First-principles data

compound & space group & case & functional & remark & volume per atom [Å3/atom] \\
\hline
Mn$_{6}$S$_{4}$SeTe & Cm & +1.5% uniaxial strain along [001] & SevenNet-0 (machine-learned potential) & not the ground state & 24.7 \\